{"formula": "K4YSb3Te8", "sg": "P4_332", "xc": "r2SCAN+rVV10", "computed band gap [eV]": 1.52}
{"formula": "K2TlIn9Ga6O24", "sg": "C2/m", "xc": "HSE06", "computed band gap [eV]": 2.58}